## Gd-doped tetragonal (P42/nmc) HfO2 with Gd on 12.5% of cation sites and compensating vacancies on 3.12% of O sites, in-plane lattice fixed to the polar phase's (001) plane at -2% biaxial strain, most stable orientation of this phase, one Hf28Gd4O62 special quasirandom structure
GGA-PBEsol results
remark: the same calculation in r2SCAN+rVV10 missed its lab check; the tetragonal cell is distorted, and is tetragonal only on average
energy referenced to the polar Pca21 film: -17.5 meV per formula unit

## antipolar orthorhombic (Pbca) Hf0.5Zr0.5O2 doped with 3.12 cat.% Sr, charge-compensated by oxygen vacancies on 1.56% of the O sites, in-plane lattice fixed to the polar phase's (001) plane at -1% biaxial strain, most stable orientation of this phase, one Zr16Hf15SrO63 special quasirandom structure
LDA results
remark: not checked against measurements
energy referenced to the polar Pca21 film: -18.8 meV per formula unit

## antipolar orthorhombic (Pbca) HfO2 doped with 3.12 cat.% Be, charge-compensated by oxygen vacancies on 1.56% of the O sites, in-plane lattice fixed to the polar phase's (001) plane at -2% biaxial strain, most stable orientation of this phase, one Hf31BeO63 special quasirandom structure
r²SCAN results
remark: not checked against measurements
energy referenced to the polar Pca21 film: -31.5 meV per formula unit

## monoclinic HfO2 (P21/c) alloyed with Ti at 6.25% of the metal sites, in-plane lattice fixed to the polar phase's (001) plane at +2% biaxial strain, most stable orientation of this phase, one Hf30Ti2O64 special quasirandom structure
HSE06 on r2SCAN+rVV10 geometries results
remark: not checked against measurements
energy referenced to the polar Pca21 film: -91.3 meV per formula unit

## Al-doped Pbcn HfO2 (12.5 cat.% Al) with compensating O vacancies on 3.12% of O sites, in-plane lattice fixed to the polar phase's (001) plane at -2% biaxial strain, most stable orientation of this phase, one Hf28Al4O62 special quasirandom structure
GGA-PBEsol results
remark: not checked against measurements; a more distorted form of the stress-free polar phase is lower
energy referenced to the polar Pca21 film: -20.0 meV per formula unit

## polar orthorhombic (Pca21) HfO2 with Y on 6.25% of the cation sites and Ta on 6.25% of the cation sites, in-plane lattice fixed to the polar phase's (001) plane at 0% biaxial strain, most stable orientation of this phase, one Hf28Y2Ta2O64 special quasirandom structure
r2SCAN+rVV10 results
remark: not checked against measurements
energy referenced to the polar Pca21 film: 0.0 meV per formula unit

## polar Pca2₁ phase of Hf0.5Zr0.5O2 with 6.25 cat.% Lu and compensating vacancies on 1.56% of O sites, in-plane lattice fixed to the polar phase's (111) plane at +2% biaxial strain, most stable orientation of this phase, one Hf15Zr15Lu2O63 special quasirandom structure
r²SCAN results
remark: not checked against measurements
energy referenced to the polar Pca21 film: 0.0 meV per formula unit

## Gd-doped tetragonal (P42/nmc) HfO2 with Gd on 6.25% of cation sites and compensating vacancies on 1.56% of O sites, in-plane lattice fixed to the polar phase's (111) plane at -2% biaxial strain, most stable orientation of this phase, one Hf30Gd2O63 special quasirandom structure
HSE06 on r2SCAN+rVV10 geometries results
remark: the same calculation in r2SCAN+rVV10 missed its lab check; the tetragonal cell is distorted, and is tetragonal only on average
energy referenced to the polar Pca21 film: -11.9 meV per formula unit